HISS predicts that a normal Si-O bond near the interface of HfO<sub>2</sub>/SiO<sub>2</sub> on Si<sub>0.75</sub>Ge<sub>0.25</sub>(001) strained to the lattice constant of Si (0.5 Å into the amorphous SiO2 from interface 1, the upper (001) face of Si0.75Ge0.25 against SiO2, total charge 0, reaction: Si-O + NH3 → Si-NH2 + H-O) (remark: one path at one site in one model; the molecule starts bonded to another atom; may include a change elsewhere in the stack; the products have a lower arrangement; not checked against measurements) has a reaction energy (final less initial state) of 2.44 eV. DFT-HSE06 gives oxygen vacancy near the interface of silicon (001) with HfO<sub>2</sub> (2.7 Å into the amorphous HfO2 from interface 1, the upper (001) face of Si against HfO2, total charge 0, reaction: the O vacancy + H2 → 2 H on its cations) (remark: one path at one site in one model; the start was held apart, and is no minimum; the H2 is bound to the site; not checked against measurements) a reaction energy (final less initial state) of -2.06 eV. RPBE predicts that a regular Si-O bond near the interface of SiO<sub>2</sub> on the polar faces of Al<sub>0.25</sub>Ga<sub>0.75</sub>N (1.4 Å into the amorphous SiO2 from interface 2, the N face, (000-1), of Al0.25Ga0.75N against SiO2, total charge 0, reaction: Si-O + H2 → Si-H + H-O) (remark: one path at one site in one model; the bonds that change differ from those named; the reactants have a lower arrangement; the products have a lower arrangement; not checked against measurements) has a reaction energy (final less initial state) of 1.68 eV. DFT-HSE06 predicts that a regular Si-N bond near the interface of Si<sub>3</sub>N<sub>4</sub> on the polar faces of Al<sub>0.25</sub>Ga<sub>0.75</sub>N (1.1 Å into the amorphous Si3N4 from interface 2, the N face, (000-1), of Al0.25Ga0.75N against Si3N4, total charge 0, reaction: Si-N + H2O → Si-OH + H-N) (remark: one path at one site in one model; the bonds that change differ from those named; an end point may not be fully relaxed; may include a change elsewhere in the stack; the path dips below its end; not checked against measurements) has a reaction energy (final less initial state) of -0.20 eV. HISS gives a Ga dangling bond back-bonded to three N atoms near the interface of SiO<sub>2</sub> on the polar faces of GaN (0.7 Å into the GaN from interface 1, the Ga face, (0001), of GaN against SiO2, total charge 0, reaction: among the atoms of Ga• + H2S, a step that breaks Ga-O, Ga-O and S-H and forms Ga-H and Ga-S) (remark: one path at one site in one model; not checked against measurements) a reaction energy (final less initial state) of -1.31 eV. DFT-HSE06 gives trivalent Si center back-bonded to two Si atoms and one O atom near the Si(001)/HfSiO<sub>4</sub> interface (0.6 Å into the Si from interface 2, the lower (001) face of Si against HfSiO4, total charge 0, reaction: Si-H + HF → Si-F + H2) (remark: one path at one site in one model; an end point may not be fully relaxed; the path dips below its start; not checked against measurements) a reaction energy (final less initial state) of -0.71 eV. DFT-r2SCAN predicts that oxygen vacancy near the interface of germanium (001) with Al<sub>2</sub>O<sub>3</sub> (6.0 Å into the amorphous Al2O3 from interface 1, the upper (001) face of Ge against Al2O3, total charge +1, reaction: H in the O vacancy → the vacancy + H on a nearby anion) (remark: one path at one site in one model; not checked against measurements) has a reaction energy (final less initial state) of 2.17 eV. r²SCAN+rVV10 gives an O dangling bond (backed by one Al) near the interface of amorphous Al2O3 on monolayer MoS2 (0.9 Å into the amorphous Al2O3 from interface 2, total charge 0, reaction: O-H → bare O + H on a nearby anion) (remark: one path at one site in one model; not checked against measurements) a reaction energy (final less initial state) of 3.31 eV. DFT-r2SCAN gives an As dangling bond (backed by two Ga) near the interface of Al2O3 on As-terminated GaAs(001) (0.7 Å into the GaAs from interface 1, the upper As-terminated (001) face of GaAs against Al2O3, total charge 0, reaction: As-H + H′2 → As-H′ + HH′) (remark: one path at one site in one model; an end point may not be fully relaxed; the path dips below its end; not checked against measurements) a reaction energy (final less initial state) of -0.06 eV.